{"formula": "elementary step *C2H2 → *CHC + *H on the Si/Ti-terminated (131) facet of TiSi2 (C54 structure, a < b < c)", "xc": "rev-vdW-DF2", "stretched C-H bond length in the TS geometry (bond breaking) [angstrom]": 1.78, "transition-state imaginary-mode wavenumber with immobile slab atoms, sign dropped [cm^-1]": 880, "transition-state net Bader charge of the adsorbate [e]": -2.16, "ΔE_ZPE‡ for the forward reaction [eV]": -0.22}
{"formula": "O-vacancy defect in an a-In-Ga-O film composition of In:Ga = 2:1 (atomic)", "case": "180-atom cell, configuration 2, Fermi energy at the conduction band edge, ½O2 reference", "xc": "r2SCAN meta-GGA", "remark": "a learned potential made the glass; not checked against measurements; the neutral vacancy may ionise in a larger cell", "defect formation energy at the lowest-energy site, q = 0 [eV]": 2.89}
{"formula": "hydroxylated (101) surface of α-cristobalite SiO2, 4.9 OH nm⁻², all single silanols", "case": "reaction O-H* + Ni(dmamp)2 → O-Ni(dmamp)* + Hdmamp (first ligand exchange; dmamp = 1-dimethylamino-2-methyl-2-propoxo), 1.63 nm² surface cell", "xc": "transition-state theory on rev-vdW-DF2//r2SCAN+rVV10", "remark": "r2SCAN+rVV10 missed its lab check on barriers; a higher saddle may lie on the way; a lower path may exist; a spin crossing wasn't calculated; the products lie above the transition state", "log10 of the rate coefficient in s⁻¹ for crossing the barrier out of the adsorbed state at 100 °C": -1.2, "log10 of the rate coefficient in s⁻¹ for crossing the barrier out of the adsorbed state at 200 °C": 1.8, "log10 of the rate coefficient in s⁻¹ for crossing the barrier out of the adsorbed state at 300 °C": 3.7, "log10 of the rate coefficient in s⁻¹ for crossing the barrier out of the adsorbed state at 400 °C": 5.1}
{"formula": "Ba3Hf2O7 member of the Ruddlesden-Popper homologous series", "case": "(001)-oriented film, biaxial strain -2%, space group Ccce (No. 68)", "xc": "HSE06 on r2SCAN+rVV10 geometries", "remark": "not checked against measurements; its symmetry isn't settled", "calculated E_gap [eV]": 5.20}
{"formula": "gas-phase bond fission of ZrF4(PH3) yielding ZrF3(PH3) + F", "xc": "CCSD(T)//ωB97X-D3(BJ)", "remark": "not checked against measurements", "bond dissociation energy D_0 [eV]": 6.79}
{"formula": "a-GaZnO (Ga:Zn = 1:1)", "case": "O atom (neighbours Zn at 1.88 Å (which has 4 O), Zn at 1.96 Å (4 O), Zn at 1.97 Å (4 O), Zn at 2.04 Å (3 O); 3.03 Å from the defect) at interstitial H (charge -1; as H on metal; nearest metals Zn at 1.6 Å, Ga at 2.1 Å, Ga at 2.4 Å, Zn at 3.0 Å and Zn at 3.1 Å)", "xc": "HSE06 on r2SCAN geometries", "remark": "such values missed their lab check; a learned potential made the glass; usually not the lowest form at this charge", "C_Q (e²qQ/h) of ¹⁷O [MHz]": -1.79, "asymmetry η_Q of the quadrupole coupling tensor": 0.59}
{"formula": "zircon-type O4SiZr", "case": "P_Si, charge 0, spin 1/2, about Cs symmetry, nucleus: O with 1 Si at 1.63 Å and 2 Zr at 2.09 to 2.33 Å, 2.33 Å from the atom with the most spin", "xc": "r2SCAN on HSE06 geometries", "remark": "this charge is never the stable one", "¹⁷O quadrupole coupling constant [MHz]": -2.81, "site spin magnetisation (Voronoi-cell integration) [electrons]": 0.007}
{"formula": "cubic diamond (C)", "case": "B_i, total magnetic moment 0 μB for q = +1 and 1 μB for q = 0, metastable configuration at q = +1", "xc": "HSE06 hybrid DFT", "remark": "such values missed their lab check", "emission FWHM at 0 K for electron capture in charge state +1 [eV]": 0.20, "full width at half maximum of the emission band at 0 K for hole capture at charge 0 [eV]": 0.30}
{"formula": "W at the Σ7 (321)[-111] symmetric tilt grain boundary in fcc Cu", "case": "most stable site, one solute atom per 0.96 nm²", "xc": "r2SCAN meta-GGA", "distance between the tungsten solute and its closest copper neighbor [angstrom]": 2.52, "Bader charge of the tungsten solute [e]": 0.64, "Hirshfeld spin moment of the W solute [Bohr magnetons]": 0.00, "V_Voronoi of the W solute [Å^3]": 13.6}
{"formula": "formation of SiH2(CH3)(N(CH3)2) and BH2CH3 by gas-phase ligand metathesis of SiH(CH3)2(N(CH3)2) with BH3", "xc": "PW6B95-D3(BJ)//ωB97X-D3(BJ)", "remark": "not checked against measurements", "enthalpy of activation at 298 K (singlet pathway, from separated reactants) [kJ mol⁻¹]": 23.8}
{"formula": "gaseous Ge(allyl)Cl3", "case": "name: (allyl)trichlorogermane", "xc": "CCSD(T)//ωB97X-D3(BJ)", "remark": "not checked against measurements", "vertical ionisation energy (VIE) [eV]": 10.06, "adiabatic ionization energy [eV]": 9.46, "EA_ad [eV]": 1.24, "E(neutral) − E(anion) at the anion's equilibrium geometry [eV]": 3.12}
{"formula": "atomic boron adsorbed on iridium (211) with boron preadsorbed at 3.7 atoms/nm²", "case": "surface cell area 1.09 nm²", "xc": "rev-vdW-DF2", "remark": "this method missed its lab check on clean surfaces", "energy of formation from BH3(g) and H2(g) [eV]": -1.20, "ΔE_ads relative to the clean surface (positive = weaker adsorption) [eV]": 1.03}